DFT results

| Formula | Symmetry | Case | Theory | Remark | log10 of the equilibrium association constant K = [XY]/([X][Y]) in dilute solution at 100 °C (pair and free-solute concentrations per host atom) | log10 of the equilibrium association constant K = [XY]/([X][Y]) in dilute solution at 400 °C (pair and free-solute concentrations per host atom) |
|---|---|---|---|---|---|---|
| Ru | P6_3/mmc, No. 194 | F-N complex (off-center substitutional F at the Ru site, interstitial N), 96-atom host supercell | r2SCAN meta-GGA | not checked against measurements; may include binding to the vacancy beside F; the interaction reaches far, so further shells and periodic images may matter; only an order of magnitude, with no vibrational entropy | 18.2 | 10.4 |
| Co | Fm-3m | Cu_Co + O_i defect complex, 108-site supercell | RPBE on rescaled r2SCAN geometries | not checked against measurements; only an order of magnitude, with no vibrational entropy | 1.9 | 1.4 |